First-principles data

At the the study of adsorption in HSE06+D4 (starting from r2SCAN's structures) level, the (131) face of AsNi2 [Cmc21] shows a CH3 adsorption energy (HSE06+D4) of 0.04 eV.

According to the study of adsorption in HSE06+D4 (starting from r2SCAN's structures), the (130) face of PdScZn [Cmcm] has a CH3 adsorption energy (HSE06+D4) of 0.06 eV.